- a-InGaZnO (In:Ga:Zn = 1:3:2), O atom (neighbours Ga at 1.87 Å (which has 4 O), Ga at 1.89 Å (6 O), In at 2.11 Å (5 O); 2.99 Å from the defect) at an O vacancy holding one H (charge -1; as H on metal; the missing O was bonded to 2 Ga and 1 Zn; nearest metals Zn at 1.9 Å, Ga at 2.0 Å, Ga at 2.7 Å, Ga at 3.2 Å and In at 3.4 Å): HSE06 ΔSCF on r2SCAN geometries (remark: not checked against measurements; a learned potential made the glass; metals trap two of the electrons, and in HSE06 such forms are almost never as stable as charge +1; without the cell's charged background, about 0.2 eV higher per unit of positive charge) core-level O 1s binding-energy shift (relative to its element's mean in the defect-free film) -0.14 eV
- nickel (111) surface with adsorbed AlCl, 0.85 nm² of surface per periodic cell: rev-vdW-DF2 work function (5.9 per nm²) 5.21 eV, mean Bader charge per adsorbate (5.9 per nm²) 1.01 e, work function (7.1 per nm²) 4.64 eV, mean Bader charge per adsorbate (7.1 per nm²) 0.96 e, work function (8.3 per nm²) 5.11 eV, mean Bader charge per adsorbate (8.3 per nm²) 1.02 e
- (10-10) face of beta-Si$_{3}$N$_{4}$ bearing 4.5 NH$_{2}$ and 4.5 NH species per square nanometre, surface Si atom (bonded to 4 N; 2.9 Å below the surface's top heavy atom; one of 6 alike): r2SCAN ΔSCF on r2SCAN+rVV10 geometries (remark: its lab check passed, but had no case like this) core-level Si 2p3/2 binding energy (from the vacuum level, calibrated to one measured line) 105.57 eV
- model SiOCH: methylated a-SiO$_{2}$, 2.8 Si-CH$_{3}$ nm⁻², 1.4 OH nm⁻², reaction O-H* + Ru(tmm)(CO)3 → O-Ru(CO)3(tmm·H)* (Ru(tmm)(CO)3 = tricarbonyl(trimethylenemethane)ruthenium) at a full inhibitor layer of pivalic acid (bound by tBuCOOH + OH* → C5H9O2* + H2O; 0.7 per nm²), cell footprint 1.45 nm²: r2SCAN+rVV10 (remark: one patch of a glass that a learned potential made; the slab may have a lower form) Bader charge of the reacting O atom at the transition state -1.47 e, Bader charge of the reacting H atom at the transition state 0.60 e, Bader charge of the reacting Ru atom at the transition state 0.95 e, Bader charge of the reacting C atom at the transition state -0.14 e
- Σ3 (111)[1-10] symmetric tilt grain boundary in bcc W, elongated perpendicular to the interface at 0 K, in-plane lattice constrained, 30-site bicrystal, least width 4.5 Å, interfaces separated by 14 Å, 520 eV cutoff: r²SCAN mean lateral stress (at the highest normal stress, tension positive) 30.1 GPa, shear stress on the boundary plane (at the highest normal stress) 0.0 GPa
- cyclo[CH(SiCl$_{2}$)CHCHCHCH]* -> (Cp)* + SiCl$_{2}$* on Ni/Si-terminated NiSi(111): harmonic transition-state theory on r2SCAN+rVV10//rev-vdW-DF2 (remark: the same calculation in rev-vdW-DF2 missed its lab check on barriers; the barrier may be too low, as DFT didn't follow the whole path) log10 of the forward rate constant in s⁻¹ (200 °C) 6.1, log10 of the forward rate constant in s⁻¹ (300 °C) 7.4, log10 of the forward rate constant in s⁻¹ (400 °C) 8.3, log10 of the backward rate constant in s⁻¹ (300 °C, per site at unit coverages) 4.7
- product complex of the gas-phase silylation Nb(N(CH3)2)5 + SiH4 → Nb(N(CH3)2)4(SiH3) + HN(CH3)2, calculated as a singlet: ωB97M-V//ωB97X-D3(BJ) (remark: not checked against measurements) enthalpy at 298 K relative to the separated reactants 14.9 kJ/mol
- acac adsorbed on Al/Ni-terminated NiAl(110) precovered with 6.4 O per nm², 0.94 nm² cell, acac: acetylacetonate: rev-vdW-DF2 (remark: this method missed its lab check on clean surfaces; the search may have missed a lower arrangement of the layer) formation energy (against CH4(g), H2O(g) and H2(g)) 3.55 eV, change in adsorption energy from the clean surface (positive if weaker) -0.46 eV
- 180° polarization domain wall on (31-40) in wurtzite-structure ZnSe, IDB* domain wall, kink-to-kink distance 3½ cells, elementary step carried by the kinks already present: r2SCAN+rVV10 mean bond length of Zn (inside a domain) 2.444 Å, mean bond length of Zn (at the wall) 2.442 Å, mean bond length of Zn (at the moving wall's transition state) 2.438 Å
- SiH(NMe2)3 adsorbed on a free monolayer of MoS2, associative (non-dissociative) adsorption at 0.72 nm⁻²: RPBE-D3//r2SCAN+rVV10 (remark: not checked against measurements) adsorption energy (negative if bound) -0.68 eV
- free-standing rutile (P42/mnm) TiO$_{2}$(100) slab with 6 cation layers, 2×2 cell, with 1 × (O replaced by 2 F) on each face per 54 Å² cell: r2SCAN+rVV10 (remark: not checked against measurements; the k-mesh can miss a band edge) ionisation energy (face with the higher vacuum level) 8.15 eV, ionisation energy (face with the lower vacuum level) 8.12 eV, electron affinity (face with the higher vacuum level) 5.54 eV, electron affinity (face with the lower vacuum level) 5.51 eV, calculated band gap (counting any surface states) 2.61 eV
- adsorbed Rh monomer at a type-B step (triangular microfacet) on Cu(111): transition-state theory on PBEsol with r2SCAN+rVV10's prefactor (remark: the same calculation in r2SCAN+rVV10 missed its lab check on barriers; the adatom is metastable, as it's lower once it enters or rearranges the surface; only a scale, as the barrier is under 3 kT) rate per path of hopping on the terrace (25 °C) 1.4e+11 s⁻¹, rate per path of hopping on the terrace (100 °C) 2.3e+11 s⁻¹, rate per path of hopping on the terrace (250 °C) 4.4e+11 s⁻¹, rate per path of hopping on the terrace (400 °C) 6.2e+11 s⁻¹
- amorphous In-Zn oxide (In:Zn = 1:3), In atom (bonded to 5 O at 2.12 to 2.20 Å), defect-free, quenched sample 3: LAK on r2SCAN geometries (remark: such values missed their lab check, which had only other elements; a learned potential made the glass) quadrupole coupling C_Q of ¹¹⁵In -106 MHz
- the reaction MoO2I2* → MoO2I* + I* on Mo(110) precovered with 8.9 C per nm², 1.12 nm² cell: optB88-vdW//rev-vdW-DF2 (remark: the same calculation in rev-vdW-DF2 missed its lab check on clean surfaces' barriers; the surface itself rearranges; the layer rearranges into a higher form than its reference, and a lower one may exist; the layer has a lower arrangement that the search missed; may include a further rebuilding of the surface; the products may have a lower form, or attract; the top lies below the separated reactants or products) reverse activation barrier from the separately adsorbed products -0.01 eV
- diamond cubic Si (space group Fd-3m), Fe on Si's site, charge -1, 1 unpaired electron: GGA-PBEsol (remark: rough, as its electronic state depends on the k-points) distance from Fe to Si (the nearest Si) 2.22 Å, stretching force constant between Fe and Si (the nearest Si) 9.7 eV/Å², distance from Fe to Si (the 2nd to 4th nearest Si) 2.23 Å, stretching force constant between Fe and Si (the 2nd to 4th nearest Si) 8.7 eV/Å²
- clean GaN(0001)-(2×2) with Ga adatoms, neutral O atom on N's site, cell cross-section 1.05 nm² parallel to the surface: rev-vdW-DF2//r2SCAN+rVV10 (remark: r2SCAN+rVV10 missed its lab check; may include the trapping of the dopant's carrier; the polar slab has an unscreened field) segregation energy from the sixth atomic layer to the second atomic layer (negative if favourable) -1.25 eV, segregation energy from the sixth atomic layer to the fourth atomic layer (negative if favourable) -0.23 eV
- unimolecular decomposition of the free (CF$_{3}$)$_{2}$CHOH cation to H + (CF$_{3}$)$_{2}$COH⁺, parent molecule: hexafluoroisopropanol: ωB97M-V//ωB97X-D3(BJ) (remark: not checked against measurements) dissociation energy at 0 K 1.39 eV
- gaseous ReF, name: rhenium monofluoride: ωB97M-V//ωB97X-D3(BJ) (remark: not checked against measurements; includes a large, rough spin-orbit shift; a ground state's spin is unsure) vertical ionization energy 8.45 eV, adiabatic ionization energy 8.43 eV, vertical electron affinity 0.88 eV, adiabatic electron affinity 1.16 eV
- 3C-SiC, potassium on the carbon site: r2SCAN with HSE06 band edges (remark: an unsure finite-size correction; such peaks were too low in GaN) emission peak if radiative (hole capture at charge +2) 1.08 eV
- isolated system of one neutral germanium atom and one neutral iodine atom, for the lowest-energy unrestricted determinant found: scalar-relativistic r2SCAN net number of unpaired spins (1.3 Å apart) 1, net number of unpaired spins (1.4 Å apart) 1, net number of unpaired spins (1.5 Å apart) 1, net number of unpaired spins (1.6 Å apart) 1, net number of unpaired spins (1.8 Å apart) 1, net number of unpaired spins (2 Å apart) 1
- gas-phase ligand-exchange reaction Rh(CH$_{2}$CHCH$_{2}$)$_{3}$ + SiCl$_{4}$ → Rh(CH$_{2}$CHCH$_{2}$)$_{2}$Cl + SiCl$_{3}$CH$_{2}$CHCH$_{2}$: ωB97X-D3(BJ) reaction entropy at 298 K and 1 bar 55.4 J/(mol K), zero-point contribution to the reaction enthalpy -2.9 kJ/mol
- aqueous cleavage of the In-O bond of In(OH)2(H2O)-OZn(OH)(H2O)2 (a cluster model of an oxide of In, Ga, Zn or Sn, such as IGZO or ITO) by HF2⁻, 3 additional explicit water molecules, 1 M etchant, pathway in which the metal first binds the incoming group: ωB97M-V/SMD//B3LYP-D4 (remark: this method missed its lab check; the metal has fewer neighbors than in many solids, so may react far more easily than its film; the metal may hold too few waters; ωB97M-V's barriers on metals are below measured ones; forms with a further bridge, which can be much lower, were left out) gas-phase electronic part of the Gibbs energy barrier at 25 °C 61.3 kJ/mol, continuum solvation part of the Gibbs energy barrier at 25 °C -16.0 kJ/mol, zero-point part of the Gibbs energy barrier at 25 °C -13.4 kJ/mol, thermal enthalpy part of the Gibbs energy barrier at 25 °C -2.8 kJ/mol, entropic (-TΔS) part of the Gibbs energy barrier at 25 °C 5.7 kJ/mol
- gas-phase dissociation MoCp2(OMe) → MoCp(OMe) + Cp: B2GP-PLYP-D3(BJ)//ωB97X-D3(BJ) (remark: not checked against measurements) bond dissociation energy at 0 K 3.39 eV
- gaseous CoCp(C2H4)2⁺, doublet, cation of: (cyclopentadienyl)bis(ethylene)cobalt: ωB97X-D3(BJ) shortest Co-C distance (center to ligand) 2.076 Å, longest Co-C distance (center to ligand) 2.241 Å, C2H4-Co-C2H4 angle 100 degrees, smallest C2H4-Co-Cp angle 128 degrees, largest C2H4-Co-Cp angle 129 degrees